DFT results

WO3 [Pbcn], Te substituting for W, 1 in 8 by HSE06 (remark: doubtful: the cells may differ in a second way, such as a distortion that only some of them made, so their differences needn't come from the stated change) → lattice constant a 7.558 Å, lattice constant b 7.537 Å, lattice constant c 7.514 Å, change in volume per atom -2.953 %
Fe2NiPt3 [P4/mmm], (110)-oriented surface, d_slab = 7.6 Å by GGA-PBEsol → net magnetic moment 1.27 μB per atom
Cl6InNiRb [P312] by PBEsol+DMFT → largest lasting moment of a d shell in the paramagnet 1.883 μB, largest instantaneous moment of a d shell 1.915 μB
AgAuH6Rb2 [I4/mmm], (100)-oriented surface, d_slab = 8.7 Å by HISS (remark: doubtful: it includes the strain energy of another functional's geometry) → surface energy 0.15 J/m²
Ca8N4P [F-43m], (001)-oriented surface, d_slab = 5.2 Å by r²SCAN (remark: doubtful) → work function 2.30 eV
Cu3O4Sr [Pm-3n], Sb_Cu, 1 in every 12 substituted by r²SCAN → density of states within about 0.4 eV of the Fermi level 0.406 states/eV per atom
MgS3Sr2 [P-3m1], neutral V_Mg, pure-element reservoirs, 24-atom supercell by HSE06 (remark: doubtful: it includes the strain energy of another functional's geometry) → formation energy 6.65 eV
ordered Hf0.125Zr0.875N [P-6m2] by AM05 → density of states within about 0.4 eV of the Fermi level 0.273 states/eV per atom
C4MoTi2Zr [R3m], neutral V_C (next to 3 Mo and 3 Zr), pure-element reservoirs, 32-atom supercell by GGA-PBEsol → formation energy 0.00 eV
In3Al3As2Sb4 [Cm] by HSE06 → formation energy -0.27 eV per atom
HgSe, neutral Hg vacancy in a sheet, 32-atom cell by r²SCAN → ionization potential 5.56 eV
SrCa3Au2P2 [Cm] by HSE06 → density 4.791 g/cm³, mean distance to the nearest neighbour 2.940 Å, lattice constant a 14.73 Å, lattice constant b 4.278 Å, lattice constant c 7.416 Å, β of the conventional cell 100.0 °